With r²SCAN, we obtain for a (01-11)-oriented surface of Ni2Ga2Al (P-3m1) (no spin) a surface energy per unit area of 1.6 J/m^2.
Calculations on a (10-12)-oriented surface of ThGe (P6_3/mmc) with r²SCAN yield a surface energy per unit area of 1.3 J/m^2.
Calculations on a (12-30)-oriented surface of Mo3N4 (P6_3/m) with r²SCAN yield a surface energy per unit area of 1.6 J/m^2.
With r²SCAN, we obtain for a (10-10)-oriented surface of TaIr7 (P-6m2) a surface energy per unit area of 2.7 J/m^2.
Calculations on the (110) surface of chalcopyrite CuAlS2 (I-42d) with r2SCAN+rVV10 yield a surface energy per unit area of 0.8 J/m^2.
With r²SCAN, we obtain for the (010) surface of Hg2CdZnS4 (P2) a surface energy per unit area of 0.2 J/m^2.
With r²SCAN, we obtain for a (001)-oriented surface of BaSr(O2)2 (C2/m) a surface energy per unit area of 0.5 J/m^2.
With r2SCAN+rVV10, we obtain for the (110) surface of Mg4Sc5In3S16 (P1) a surface energy per unit area of 0.7 J/m^2.
Calculations on the (110) surface of inverse spinel MgGa2O4 (Imma) with r²SCAN yield a surface energy per unit area of 1.6 J/m^2.
Calculations on a (105)-oriented surface of Mo2N (I4_1/amd) with r²SCAN yield a surface energy per unit area of 2.4 J/m^2.
With r²SCAN, we obtain for a (0001)-oriented surface of Nb2PSe2 (R3m) a surface energy per unit area of 0.1 J/m^2.
Calculations on the (110) surface of GdHO (F-43m) with r²SCAN yield a surface energy per unit area of 1.1 J/m^2.
Calculations on a (130)-oriented surface of CrB-type MnB with PBEsol yield a surface energy per unit area of 3.5 J/m^2.
With r²SCAN, we obtain for a (20-1)-oriented surface of CdIn3GeN5 (P2_1) a surface energy per unit area of 1.5 J/m^2.
With r²SCAN, we obtain for a (102)-oriented surface of Ir2In2Sn (Pcca) a surface energy per unit area of 1.2 J/m^2.
Calculations on a (111)-oriented surface of SrCa(O2)2 (P4/mmm) with r²SCAN (remark: perhaps lowered by a distortion) yield a surface energy per unit area of 0.6 J/m^2.
Calculations on a (023)-oriented surface of La2AcS4 (Cmcm) with PBEsol yield a surface energy per unit area of 0.6 J/m^2.
With r²SCAN, we obtain for the (01-11) surface of Be27PoS26 (P3m1) a surface energy per unit area of 0.8 J/m^2.
Calculations on a (010)-oriented surface of Mg2ZnS3 (Cc) with r²SCAN yield a surface energy per unit area of 0.6 J/m^2.
Calculations on a (01-13)-oriented surface of Ga23Si2As12P11 (P3m1) with r²SCAN (remark: may be polar) yield a surface energy per unit area of 0.9 J/m^2.
With r²SCAN, we obtain for a (212)-oriented surface of Gd2RhAg (P4/mmm) (remark: perhaps lowered by a distortion) a surface energy per unit area of 1.0 J/m^2.
With r2SCAN+rVV10, we obtain for the (210) surface of CsCl-type MgRh (Pm-3m) a surface energy per unit area of 2.1 J/m^2.
With r²SCAN, we obtain for a (0001)-oriented surface of Ca21HgSn6Te28 (R-3) (remark: may be polar) a surface energy per unit area of 0.8 J/m^2.
Calculations on a (100)-oriented surface of SiSe2 (I-43m) with r²SCAN yield a surface energy per unit area of 0.4 J/m^2.
With r2SCAN+rVV10, we obtain for the (11-20) surface of CsSiF5 (R3m) a surface energy per unit area of 0.2 J/m^2.
With r²SCAN, we obtain for the (111) surface of Bi13O20 (P23) (remark: may be polar) a surface energy per unit area of 0.5 J/m^2.
Calculations on a (100)-oriented surface of CuScS2 (C2/m) with r²SCAN yield a surface energy per unit area of 0.4 J/m^2.
Calculations on the (100) surface of Ag3Al2V3O12 (Ia-3d) with r²SCAN yield a surface energy per unit area of 0.8 J/m^2.
Calculations on a (11-20)-oriented surface of PaOF3 (R-3c) with r2SCAN+rVV10 yield a surface energy per unit area of 0.5 J/m^2.
With r2SCAN+rVV10, we obtain for a (021)-oriented surface of Y3InSe6 (Cmc2_1) a surface energy per unit area of 0.7 J/m^2.
Calculations on a (011)-oriented surface of Be2Si2SbAs3 (C2) with r²SCAN yield a surface energy per unit area of 0.9 J/m^2.
With r²SCAN, we obtain for a (211)-oriented surface of Ag2ZnSnS4 (I-4) a surface energy per unit area of 0.5 J/m^2.